{"formula": "CaMgS₂", "sg": "Cmcm, orthorhombic", "case": "(001) face, 8.2 Å thick", "xc": "PBEsol+D3(BJ)", "remark": "doubtful: it includes the strain energy of another functional's geometry", "surface energy [J/m²]": 0.6}
{"formula": "HfNb₂Sn", "sg": "P2₁/m, monoclinic", "case": "(010) face, 7.2 Å thick", "xc": "SCAN+rVV10", "remark": "doubtful: it includes the strain energy of another functional's geometry", "surface energy [J/m²]": 2.3}